Simulation summary

According to PBEsol, the CdHg2Te3 (010) surface (Imm2, orthorhombic) (20.7 Å thick film) has an average nearest-neighbor distance ⟨dNN⟩ of 2.789 Å, a distance between the top and bottom atomic planes of the slab of 18.79 Å and a minimum distance between any two atoms of 2.760 Å.
At the rev-vdW-DF2 level, a (100) film of PtGe2 (about 12 Å thick) shows a DOS within ~0.2 eV of EF of 0.536 states/eV per atom.
According to r2SCAN+D3(BJ), HfTaSe4 (P-3m1, trigonal) has a DOS within ~0.4 eV of EF of 0.327 states/eV per atom.
At the LDA level, Ni shows an a-axis lattice constant of 3.423 Å, a crystal density of 9.723 g/cm3, an average nearest-neighbor distance ⟨dNN⟩ of 2.420 Å and a minimum distance between any two atoms of 2.420 Å. When it is measured, a = 3.52 Å (cubic, 300 K) and the density is 8.902 g/cm³ (at STP).
According to PBE, the In3AsSb2 (11-20) surface (P3m1, trigonal) (6.8 Å thick film) has a theoretical electronic band gap of 0.3 eV.
At the HSE06 level, neutral antisite Al on the In sublattice (Al_In) in InGa2AlP4 (Amm2, orthorhombic) (32-site supercell) shows a theoretical widest band gap in the vicinity of the Fermi level of 2.056 eV and a theoretical gap between the highest occupied and lowest unoccupied levels of 2.056 eV.
At the PBE level, a neutral native O interstitial (O_i) in Mg3ZnO4 (R-3m, rhombohedral) (32-site supercell) shows a largest displacement magnitude among host-lattice atoms of 0.635 Å.
According to HSE06, the B3 BeTe (110) surface (11.9 Å thick film) has an IP of 5.7 eV.